We ran DFT-HSE06 on ZnCuCsSe2 (Cmme) and found that its theoretical band gap is 3.0 eV.
When MgPbS2 (I-42d) is calculated with MN15, the theoretical band gap is 2.9 eV.
We ran DFT-HSE06 on Pb2In6Ba (P4/mmm) and found that its theoretical band gap is 0.0 eV.
When C7H7ClN2S (P-1) (at 2 GPa) is calculated with HSE06+D3, the theoretical band gap is 4.4 eV.
We ran DFT-r2SCAN on cubic spinel magnesium manganese(III) oxide (Fd-3m) and found that its theoretical band gap is 0.0 eV.
When SiI3F (Pnma) (at 4.5 GPa) is calculated with rVV10, the theoretical band gap is 2.4 eV.
When Pt5S8Se2 (P-3m1) (+1% uniaxial strain along [1-100]) is calculated with HSE06+D3, the theoretical band gap is 1.0 eV.
When InAsS (C2/m) (on the lattice of InSbS) is calculated with HSE06+D3(BJ), the theoretical band gap is 1.1 eV.
When ZnTa2C (R-3m) is calculated with DFT-HSE06, the theoretical band gap is 0.0 eV.
Experimentally, AgInSe2 (I-42d) has a band gap of 1.2 eV. When chalcopyrite AISe is calculated with DFT-HSE06, the theoretical band gap is 1.0 eV.
As measured, unstrained AgAlS2 (chalcopyrite, I-42d) has a band gap of 3.13 eV. When silver thioaluminate (P3m1) (+4.5% shear strain between [1-100] and [0001]) is calculated with DFT-HSE06, the theoretical band gap is 2.8 eV.
We ran DFT-r2SCAN on cubic pyrochlore calcium pyrotantalate (+0.5% uniaxial strain along [110]) and found that its theoretical band gap is 2.7 eV.
When Mg4Y3Sr (P4/mmm) (on the lattice of SrCa3Mg4) is calculated with PBEsol+U, the theoretical band gap is 0.0 eV.
We ran DFT-PBEsol on Ge5Si5C4 (R3m) (at 2 GPa) and found that its theoretical band gap is 0.0 eV.
When GeSiO4 (P-421m) (+0.8% biaxial strain in the (100) plane) is calculated with DFT-PBEsol, the theoretical band gap is 2.8 eV.
We ran revTPSS on SnMg6SiNF (F-43m) and found that its theoretical band gap is 0.0 eV.